Formula; Symmetry; Case; Method; Remark; Result; measured
hübnerite (MnO4W); -; -; DFT (r2SCAN); without scattering by spins; "BTE-calculated LTC along the a axis at 300 K using r2SCAN 5.19 W/mK; κ_ph(300 K) parallel to b from the Peierls–Boltzmann equation at the r²SCAN level 3.67 W/mK; lattice thermal conductivity along the c axis at 300 K (BTE, r2SCAN) 7.84 W/mK; direction-averaged phonon thermal conductivity of the isotopically pure crystal at 300 K from the Boltzmann transport equation with r2SCAN 5.59 W/mK; largest principal value of the r2SCAN BTE lattice thermal conductivity tensor at 300 K 7.89 W/mK"; -
In2V2O7; C2/m; -; DFT (r2SCAN); -; frequency of the lowest-lying optical mode 122 cm⁻¹; -
CdMg2S3; Fdd2; (010) slab; r²SCAN+rVV10; -; surface formation energy 0.69 J m⁻²; -
Al4C2SSe; I-4; (110) slab; DFT (r2SCAN); -; surface formation energy 1.53 J m⁻²; -
O9V4Zn2; P-1; -; r²SCAN+U; -; average volume per atom 10.1 Å³ per atom; -
chalcopyrite CuAlS2; I-42d; temperature: 300; hybrid DFT (HSE06); -; κ_L along c at 300 K (HSE06, phonon BTE) 6.15 W/mK; -
Ag2Ta4O11; R-3c; -; DFT (r2SCAN); -; "mass per unit volume 9.00 g/cm3; energy relative to competing phases -13 meV per atom; atomization energy per atom 6.65 eV atom⁻¹"; -
Sc3TaRu4; I4/mmm; -; DFT (r2SCAN); -; bulk modulus 183 GPa; -
Na5NbO5; C2/c; -; DFT (r2SCAN); -; bulk modulus 61 GPa; -
N2Sc9Sn3; P-3m1; -; DFT (r2SCAN); -; "mass per unit volume 4.88 g/cm3; energy relative to competing phases 17 meV per atom; atomization energy per atom 5.02 eV atom⁻¹; electronic DOS g(E_F) 0.64 per eV per atom"; -
Ti2CuSi4; Cmcm; (131) surface; DFT (r2SCAN); -; surface formation energy 1.83 J m⁻²; -
CPdTi2; P63/mmc; -; DFT (r2SCAN); -; total magnetic moment per atom 0.00 μB/atom; -
MgPRh; P-62m; -; DFT (r2SCAN); -; "shear modulus 70 GPa; Young's modulus E 181 GPa"; -
Ba2O9V3; P21; -; hybrid DFT (HSE06); -; "κ-weighted median phonon MFP (HSE06, BTE, 300 K) 4.4 nm; four-phonon scattering rate normalized to the total rate for heat-carrying phonons at 300 K (BTE at the HSE06 level) 19.3 %"; -
monoclinic Ag2CO3; -; -; r²SCAN+rVV10; -; total magnetic moment per atom 0.00 μB/atom; -
BaFe4O8Sr; P-31m; gap: HSE06, wavelength: 589, thickness: 200; r²SCAN+U with independent particles and HSE06's gap; -; "spread in the absorption edge across light polarizations 0.02 eV; linear absorption coefficient at a wavelength of 589 nm 0.00 per μm; maximum theoretical power conversion efficiency (PCE) of a solar absorber layer 200 nm thick 0.0 %; IPA optical dielectric constant 3.82; V-number 22.0"; -
chalcopyrite LiGaTe2; I-42d; -; r²SCAN+rVV10; -; largest principal value of the r2SCAN BTE lattice thermal conductivity tensor at 300 K 7.26 W/mK; -
H7Na3Ru; P42/mnm; (101) slab; DFT (r2SCAN); -; surface formation energy 0.31 J m⁻²; -
GaSb2Sm; C2221; -; DFT (r2SCAN); -; "mass per unit volume 7.33 g/cm3; energy relative to competing phases 84 meV per atom; electronic DOS g(E_F) 0.21 per eV per atom"; density 7.467 g/cm³ (orthorhombic, single crystal, calculated from lattice parameters, X-ray)
Al2C3N6; R-3c; -; hybrid DFT (HSE06); -; theoretical minimum vertical gap between the valence and conduction bands 4.20 eV; -
Ho3N2; P-3m1; -; DFT (r2SCAN); -; bulk modulus 110 GPa; -
In3Te2Se2; C2/m; -; the bands' velocities (r²SCAN, with PBEsol's spin-orbit correction); -; Drude plasma energy at the r2SCAN level, with any correction for the spin-orbit interaction 3.32 eV; -
MgZn3O4; Cm; -; DFT (r2SCAN); -; bulk modulus 143 GPa; -
Cu2In2SiS6; C2; temperature: 600, bands: hse06, carriers: holes, doping: 19; strained cells' levels (r²SCAN, without spin-orbit coupling); -; DP constant for holes 1.0 eV; -